AlRuZr (space group P-62m) by PBEsol => electronic density of states near the Fermi level (within about 0.2 eV) 0.751 states/eV per atom, VRH shear modulus G 56.87 GPa, Young's modulus (Voigt–Reuss–Hill average) 152.9 GPa, second-order elastic constant C11 239.6 GPa, second-order elastic constant C12 146.1 GPa, second-order elastic constant C13 126.8 GPa
Ga2PtY2 (space group C2/m) by PBEsol => electronic density of states near the Fermi level (within about 0.2 eV) 0.645 states/eV per atom, VRH shear modulus G 42.66 GPa, Young's modulus (Voigt–Reuss–Hill average) 111.4 GPa, Poisson's ratio from the Hill-averaged bulk and shear moduli 0.305, longitudinal wave velocity of the polycrystalline aggregate 4.312 km/s, polycrystalline shear wave velocity 2.282 km/s
Ga2Mg4Sr(100) slab (space group Cmmm), 6.8 Å thick film by r2SCAN => electronic density of states near the Fermi level (within about 0.2 eV) 0.741 states/eV per atom
Au3Sb2 (space group Pbam) by r2SCAN (remark: doubtful) => electronic density of states near the Fermi level (within about 0.2 eV) 0.364 states/eV per atom
Sr2O5I(001) slab (space group C2), 5.6 Å thick film by BEEF-vdW => electronic density of states near the Fermi level (within about 0.2 eV) 0.569 states/eV per atom
Cu5AgCo(11-20) slab (space group R3m), 3.9 Å thick film by PBEsol => electronic density of states near the Fermi level (within about 0.2 eV) 0.467 states/eV per atom, electron spin polarization in an energy window around EF -45.07 %, largest atomic spin magnetic moment 1.868 μB
Sb3Se4 (space group R-3m), two-dimensional crystal, 2 layers thick by rVV10 => electronic density of states near the Fermi level (within about 0.2 eV) 0.402 states/eV per atom
AlCuNiNb(110) slab (space group F-43m), 8.5 Å thick film by r2SCAN+rVV10 => electronic density of states near the Fermi level (within about 0.2 eV) 0.501 states/eV per atom